## normal spinel magnesium aluminum oxide, Ni interstitial
r2SCAN with HSE06 band edges results
remark: a lower state may be missing; less sure for a partly filled d or f shell; the host's gap may be too narrow
charge-state transition level (2+/+) referenced to the VBM: 4.08 eV
charge-state transition level (2+/+) under the CBM: 3.11 eV
charge-state transition level (+/0) referenced to the VBM: 4.93 eV
charge-state transition level (+/0) under the CBM: 2.25 eV

## reaction Ti(N(CH3)2)3Cp(g) + Si2H6(g) → TiSi2(s) + CpH(g) + 3 CH3NCH2(g) + 4 H2(g)
ωB97M(2) with measured sublimation enthalpies and rev-vdW-DF2's formation energy of the solid results
remark: the same calculation in ωB97M-V missed its lab check
reaction enthalpy at 298 K: 3.15 eV

## (110) face of GaP, otherwise bare, reaction Cl* + H* → HCl(g) (recombinative desorption) at two top atoms that face each other across a trough (Ga-Cl and P-H), 1.25 nm² cell
transition-state theory on HSE06-D3(BJ)//r2SCAN+rVV10 results
remark: r2SCAN+rVV10 missed its lab check on barriers; the products lie above the transition state; the saddle may be that of another motion
log₁₀[k(400 °C)/s⁻¹] for the barrier-crossing step: 6.1
log₁₀[k(550 °C)/s⁻¹] for the barrier-crossing step: 7.6
log₁₀[k(700 °C)/s⁻¹] for the barrier-crossing step: 8.5

## amorphous InGaO_x (In/Ga = 3/1), O atom (bonded to 3 In; 3.02 Å from the defect) at an O vacancy holding two H (charge +2; as one H on metal and a hydroxyl; the missing O was bonded to 3 In and 1 Ga; nearest metals In at 2.1 Å, Ga at 2.2 Å, In at 2.2 Å, In at 2.5 Å and In at 3.4 Å)
DFT-r2SCAN results
remark: such values missed their lab check; a learned potential made the glass
¹⁷O quadrupole coupling C_Q (eQV_zz/h): 4.69 MHz
asymmetry parameter η of the electric field gradient tensor: 0.70